## (010) RuZr$_3$O surface (space group Cmcm, no. 63)
DFT (r2SCAN) results
E$_{vac}$ − E$_F$: 3.7 eV

## (10$\bar{1}$0) AlFe$_2$NbC$_2$ surface (space group P6$_3$/mmc, no. 194), non-spin-polarized
DFT-PBEsol results
E$_{vac}$ − E$_F$: 4.3 eV

## (11$\bar{2}$0) VCr$_4$CuOS$_7$ surface (space group R3m, no. 160)
DFT (r2SCAN) results
E$_{vac}$ − E$_F$: 5.2 eV

## Cu3GeO4 (space group C2/m), (10-1) surface
DFT (r2SCAN) results
E$_{vac}$ − E$_F$: 4.8 eV

## (210) IrW surface (space group Pnma, no. 62)
DFT (r2SCAN) results
E$_{vac}$ − E$_F$: 4.8 eV

## (102) ZnPd$_2$FeP surface (space group P4/nmm, no. 129)
DFT (r2SCAN) results
E$_{vac}$ − E$_F$: 4.2 eV

## (111) Cr$_2$TiZrGe$_2$ surface (space group P2$_1$/m, no. 11)
DFT (r2SCAN) results
E$_{vac}$ − E$_F$: 3.8 eV

## (211) L12 Pt$_3$Zr surface
DFT (r2SCAN) results
E$_{vac}$ − E$_F$: 4.7 eV

## (105) Mn$_2$Cr$_3$ surface (space group I4/mmm, no. 139)
r2SCAN+rVV10 results
E$_{vac}$ − E$_F$: 4.7 eV

## (110) Mo$_2$TiSi surface (space group P4$_2$/mmc, no. 131)
DFT (r2SCAN) results
E$_{vac}$ − E$_F$: 4.1 eV

## (203) Tc$_2$SBr$_2$Cl$_4$ surface (space group C2/m, no. 12)
r2SCAN+rVV10 results
E$_{vac}$ − E$_F$: 6.5 eV

## TiTe3 (space group P21/m), (10-2) surface
r2SCAN+rVV10 results
E$_{vac}$ − E$_F$: 4.6 eV

## (211) Ru$_2$MnTi surface (space group Fm$\bar{3}$m, no. 225)
DFT (r2SCAN) results
E$_{vac}$ − E$_F$: 4.1 eV

## (201) PtRh$_3$Mn$_4$ surface (space group P4/mmm, no. 123)
DFT (r2SCAN) results
E$_{vac}$ − E$_F$: 4.7 eV

## TiBe (space group Pm-3m), (310) surface
DFT (r2SCAN) results
E$_{vac}$ − E$_F$: 3.9 eV

## WPt3 (space group I4/mmm), (112) surface
DFT (r2SCAN) results
E$_{vac}$ − E$_F$: 5.4 eV

## (111) orthorhombic dimanganese boride surface
DFT (r2SCAN) results
E$_{vac}$ − E$_F$: 4.1 eV

## (010) Ca$_5$P$_3$ surface (space group Cmcm, no. 63)
r2SCAN+rVV10 results
E$_{vac}$ − E$_F$: 2.9 eV

## (210) ZnCo$_3$ surface (space group Fm$\bar{3}$m, no. 225)
DFT (r2SCAN) results
E$_{vac}$ − E$_F$: 4.4 eV

## (112) AlZnRu$_4$CrMo surface (space group P4/mmm, no. 123)
DFT-PBEsol results
E$_{vac}$ − E$_F$: 4.8 eV

## (110) NiScSb surface (space group F$\bar{4}$3m, no. 216), non-spin-polarized
DFT (r2SCAN) results
E$_{vac}$ − E$_F$: 4.6 eV

## (11$\bar{2}$0) Co$_9$Si surface (space group R$\bar{3}$m, no. 166)
DFT (r2SCAN) results
E$_{vac}$ − E$_F$: 4.9 eV

## (111) Al$_3$Pt$_2$Si surface (space group Pn$\bar{3}$m, no. 224)
DFT (r2SCAN) results
E$_{vac}$ − E$_F$: 4.5 eV

## (201) Ir$_7$Fe$_5$ surface (space group Cmmm, no. 65)
DFT (r2SCAN) results
E$_{vac}$ − E$_F$: 5.2 eV

## (011) Co$_3$CaO$_6$ surface (space group Cmcm, no. 63)
DFT (r2SCAN) results
E$_{vac}$ − E$_F$: 5.5 eV

## (110) Th$_2$MnN$_3$ surface (space group Immm, no. 71)
DFT-PBEsol results
E$_{vac}$ − E$_F$: 2.9 eV

## (100) MnCo$_3$O$_8$ surface (space group Cmmm, no. 65)
DFT (r2SCAN) results
E$_{vac}$ − E$_F$: 7.1 eV

## (210) PdRuFe$_2$ surface (space group Fm$\bar{3}$m, no. 225)
DFT (r2SCAN) results
E$_{vac}$ − E$_F$: 4.3 eV

## (112) ReV$_8$Ge surface (space group P2/m, no. 10)
DFT-PBEsol results
E$_{vac}$ − E$_F$: 4.7 eV

## (01$\bar{2}$) Au$_7$Pd$_4$Y surface (space group P$\bar{1}$, no. 2)
DFT (r2SCAN) results
E$_{vac}$ − E$_F$: 4.7 eV

## Mn4CuGe (space group P4/mmm), (110) surface
DFT (r2SCAN) results
E$_{vac}$ − E$_F$: 4.6 eV

## (111) CrTiGe surface (space group Pnma, no. 62)
DFT (r2SCAN) results
E$_{vac}$ − E$_F$: 3.8 eV